the (11-20) PdNiBiSb surface [No. 156] (film thickness 6.2 Å) was studied in PBE, where its work function φ equals 4.44 eV.
the (11-20) NaCu₄Sb₂ surface [No. 166] (film thickness 4.3 Å) was studied in PBE, where its surface energy γ equals 0.65 J/m².